Calculated properties

Formula  Space group  Theory  Result
RbKAu4  F-43m, #216  r2SCAN  calculated band gap 0.0 eV
OF2  Aea2, #41  r2SCAN+rVV10  energy above the lowest-energy combination of other phases 88 meV per atom